crystal; space group; case; theory; remark; result
cubic Mn4VZr; No. 216; neutral vacant Mn site (Va(Mn)), supercell of 24 atoms; r2SCAN; doubtful; "density of states within about 0.4 eV of the Fermi level 0.911 states/eV per atom; spin polarisation near the Fermi level -3.88 %; net spin moment of the cell 23.19 μB; largest spin moment on one atom 3.087 μB"
Ca3CoIn3Sn2; P-62m; Mg substituting for Sn, 1 in 6; vdW-DF-cx; -; density of states within about 0.4 eV of the Fermi level 0.593 states/eV per atom
monoclinic Mo3V3B4; No. 5; Zr substitutional on vanadium (Zr(V)) (12-fold site), 1/9 substitution; HSE06; -; density of states within about 0.4 eV of the Fermi level 0.313 states/eV per atom
cubic OsK2Br6; -; neutral vacant Br site (Va(Br)), supercell of 36 atoms; PBEsol; doubtful: the average over energy may be far from the value at the Fermi level itself, and can even change the other way; density of states within about 0.4 eV of the Fermi level 0.505 states/eV per atom
AlTi2C MAX phase; No. 194; Cd substitutional on Ti (Cd(Ti)), 1/16 substitution; LAK; -; density of states within about 0.4 eV of the Fermi level 0.414 states/eV per atom
MgSc4PdCu2; R-3m; In substituting for Pd, 1 in 4; PBEsol; -; density of states within about 0.4 eV of the Fermi level 0.881 states/eV per atom
Ti3C2As; P63/mmc; neutral As interstitial, 48-atom cell; r2SCAN; -; density of states within about 0.4 eV of the Fermi level 0.361 states/eV per atom
tetragonal Al2TaTi; No. 123; -; PBEsol; -; density of states within about 0.4 eV of the Fermi level 0.619 states/eV per atom
Hf2InTe4; P2/m; Ti substituting for Hf (site 1 of 2), 1 in 8; PBEsol; -; density of states within about 0.4 eV of the Fermi level 0.453 states/eV per atom
Ge4S6TeSe; -; 2D form; TASK; -; density of states within about 0.4 eV of the Fermi level 0.132 states/eV per atom
tetragonal ordered Ta0.625Nb0.375C; No. 123; -; r2SCAN+SOC; -; density of states within about 0.4 eV of the Fermi level 0.321 states/eV per atom
tetragonal Pd3MnCa2As4; No. 115; neutral Pd-on-As antisite (Pd(As)) (site 2 of 3), supercell of 30 atoms; BEEF-vdW; -; "density of states within about 0.4 eV of the Fermi level 0.461 states/eV per atom; spin polarisation near the Fermi level 10.34 %; net spin moment of the cell 11.07 μB; largest spin moment on one atom 3.683 μB"
orthorhombic Ga2IrZr; No. 63; -; HISS; -; density of states within about 0.4 eV of the Fermi level 0.337 states/eV per atom
tetragonal InIr4Se8; No. 119; neutral In-on-Se antisite (In(Se)) (3-fold site), supercell of 26 atoms; HSEsol; -; density of states within about 0.4 eV of the Fermi level 0.139 states/eV per atom
rhombohedral SbAgSe2; No. 166; -; v2-sregTM; -; density of states within about 0.4 eV of the Fermi level 0.126 states/eV per atom
hexagonal ZnCuHf; No. 187; -; PBEsol; -; density of states within about 0.4 eV of the Fermi level 0.656 states/eV per atom